| crystal | system | method | result |
|---|---|---|---|
| product complex for the gas-phase ligand-exchange reaction WH2Cl3 + AlH3 → WH3Cl2 + AlH2Cl | spin doublet | ωB97X-V | Hirshfeld partial charge summed over the first reactant's atoms -0.12 e; net spin population (α − β) on the first reactant moiety 0.97 |
| product complex for the gas-phase ligand-exchange reaction WH2(O)F2 + BH3 → WH3(O)F + BH2F | multiplicity = 1 | ωB97X-V | Hirshfeld partial charge summed over the first reactant's atoms -0.04 e |